Computed values

DD-r2SCANH predicts that H8TiN2F6 in P-3m1 (at 3 GPa) has a theoretical VBM–CBM gap of 10.19 eV.